First-principles data

the product complex of the gas-phase silylation Rh(Me-amd)(CO)2 + Si2H6 → Rh(SiH3)(CO)2 + SiH3N(C(CH3)(NCH3))(CH3), singlet; Me-amd: N,N'-dimethylacetamidinate | ωB97X-D3(BJ) | entropy with respect to the infinitely separated reactants (298 K, 1 bar) -173.4 J/(mol K) | Rh···Si separation in the additional bonding contact between the reactants 2.98 angstrom | bond order (Mayer) of the additional Rh···Si bonding interaction between the reactants 0.18 | C···Si separation in the additional bonding contact between the reactants 2.79 angstrom | bond order (Mayer) of the additional C···Si bonding interaction between the reactants 0.16 | Σq_Hirshfeld (atoms of reactant 1) 0.14 e
prereaction complex for gas-phase formation of Hf(OOH)I3 and HI from HfI4 and H2O2 by protonolysis, calculated as a singlet | ωB97X-D3(BJ) | entropy with respect to the infinitely separated reactants (298 K, 1 bar) -142.5 J/(mol K) | Σq_Hirshfeld (atoms of reactant 1) -0.13 e